With rev-vdW-DF2 on r2SCAN+rVV10 geometries, we obtain for the reaction Si-CH3 + CH3OH → Si-OCH3 + CH4 of one molecule with one Si-CH3 bond in organosilicate glass (SiCOH) with CH3/Si = 1/3 (Si30C10O55H30 model) (one bond chosen as typical, d = 1.83 Å, attacked Si: O 1.61/1.62/1.64 Å, C 1.83 Å, leaving C: 3 H + 1 Si, at 110/111/112° to the bond) (remark: not checked against measurements; the glass is a bond-switching model) an energy of the molecule beside the bond before it reacts (relative to the free gas and the empty glass) of -0.09 eV. Calculations on the reaction Si-O + H2 → Si-H + H-O of one molecule with one Si-O bond in non-crystalline SiO2 of normal mass density from a bond-switching simulation (site selected as typical, Si–O distance 1.62 Å, first shell of 4 O for the attacked Si and 2 Si for the leaving O, Si–O–Si = 127°) with r2SCAN on r2SCAN+rVV10 geometries (remark: not checked against measurements; the glass is a bond-switching model) yield an energy of the molecule beside the bond before it reacts (relative to the free gas and the empty glass) of 0.08 eV. With r2SCAN+rVV10, we obtain for the reaction Si-OH + H2S → Si-SH + H2O of one molecule with one Si-OH bond in amorphous SiO2 containing one OH for every six silicon atoms (simulated as Si36O75H6) (local geometry of one 1.61 Å bond selected for an energetically low transition state: target Si linked to 4 O, outgoing O to 1 H and 1 Si at 125° relative to the reacting bond) (remark: not checked against measurements; the glass is a bond-switching model) an energy of the molecule beside the bond before it reacts (relative to the free gas and the empty glass) of -0.42 eV. With PBE0-D3(BJ) on r2SCAN+rVV10 geometries, we obtain for the reaction Se-Se + HF → Se-F + H-Se of one molecule with one Se-Se bond in As2Se3 in non-crystalline form (at a representative 2.37 Å bond whose attacked Se binds 1 Se and 1 As and whose leaving Se binds 1 Se and 1 As at 90° to the bond) (remark: not checked against measurements; a learned potential made the glass) an energy of the molecule beside the bond before it reacts (relative to the free gas and the empty glass) of -0.24 eV. With r2SCAN+rVV10, we obtain for the reaction Si-O + NH3 → Si-NH2 + H-O of one molecule with one Si-O bond in amorphous Y2Si2O7 (at one 1.61 Å bond picked for a low transition state, with the attacked Si bonded to 4 O, and the leaving O to 1 Si and 2 Y at angles of 120° and 130° to the bond) (remark: not checked against measurements; a learned potential made the glass; other bonds change too; the search is unsure in glasses with a metal) an energy of the molecule beside the bond before it reacts (relative to the free gas and the empty glass) of -0.82 eV. Calculations on the reaction Ge-Ge + H2O → Ge-OH + H-Ge of one molecule with one Ge-Ge bond in GeSe in non-crystalline form (at a 2.59 Å bond chosen for low transition-state and product energies, attacked Ge: 2 Se + 1 Ge, leaving Ge: 3 Se + 1 Ge at 107°, 116° and 122° to the bond) with r2SCAN on r2SCAN+rVV10 geometries (remark: not checked against measurements; a learned potential made the glass) yield an energy of the molecule beside the bond before it reacts (relative to the free gas and the empty glass) of 0.13 eV. Calculations on the reaction Hf-O + H2 → Hf-H + H-O of one molecule with one Hf-O bond in Hf2Si2O5N2 in non-crystalline form (at one representative 2.33 Å Hf–O bond, attacked Hf coordinated by 5 O and 2 N, leaving O by 1 Si and 2 Hf at 87° and 108° to that bond) with r2SCAN on r2SCAN+rVV10 geometries (remark: not checked against measurements; a learned potential made the glass; the search is unsure in glasses with a metal) yield an energy of the molecule beside the bond before it reacts (relative to the free gas and the empty glass) of 0.44 eV.